DFT results

r²SCAN run on Ce3O8Zr (Pm-3m, No. 221) (remark: doubtful: it includes the strain energy of another functional's geometry) finished: energy relative to the composition-weighted average of CeO2 and ZrO2 in their Fm-3m forms = 33.34 meV/atom